Calculated properties

Q: What does PBE0-D3(BJ) give for gaseous ScPh3?
A: The shortest Sc-C distance (centre to ligand) is 2.140 Å, the longest Sc-C distance (centre to ligand) is 2.191 Å, the intrinsic atomic orbital charge on the central Sc is 1.30 e and the Bader charge on the central Sc is 1.91 e.

Q: What does ωB97X-D3(BJ) give for gaseous Sc(MeCp)2 (name: bis(methylcyclopentadienyl)scandium)?
A: The shortest Sc-C distance (center to ligand) is 2.397 Å, the longest Sc-C distance (center to ligand) is 2.477 Å and the MeCp-Sc-MeCp angle is 165 degrees.

Q: What does PBE0-D3(BJ) give for gaseous ScCp2(SiMe3)?
A: The shortest Sc-C distance (centre to ligand) is 2.445 Å, the longest Sc-C distance (centre to ligand) is 2.463 Å, the Sc-Si distance (centre to ligand) is 2.746 Å, the intrinsic atomic orbital charge on the central Sc is 1.19 e and the Bader charge on the central Sc is 1.73 e.

Task: estimate the PBE0-D3(BJ) result for gaseous ScCp2(SH).
Answer: shortest Sc-C distance (centre to ligand) 2.443 Å, longest Sc-C distance (centre to ligand) 2.462 Å, Sc-S distance (centre to ligand) 2.441 Å, intrinsic atomic orbital charge on the central Sc 1.23 e and Bader charge on the central Sc 1.81 e

Q: What does PBE0-D3(BJ) give for gaseous ScCp2(OtBu)?
A: The shortest Sc-C distance (centre to ligand) is 2.477 Å, the longest Sc-C distance (centre to ligand) is 2.504 Å, the Sc-O distance (centre to ligand) is 1.870 Å, the intrinsic atomic orbital charge on the central Sc is 1.33 e and the Bader charge on the central Sc is 1.91 e.

Task: estimate the ωB97X-D3(BJ) result for gaseous ScCp2 (name: bis(cyclopentadienyl)scandium).
Answer: shortest Sc-C distance (center to ligand) 2.402 Å, longest Sc-C distance (center to ligand) 2.485 Å and Cp-Sc-Cp angle 179 degrees

Q: What does PBE0-D3(BJ) give for gaseous [Sc(iPr)3]2?
A: The shortest Sc-C distance (centre to ligand) is 2.208 Å, the longest Sc-C distance (centre to ligand) is 2.381 Å, the intrinsic atomic orbital charge on the central Sc is 1.23 e, the Bader charge on the central Sc is 1.83 e and the distance between the two central atoms is 3.073 Å.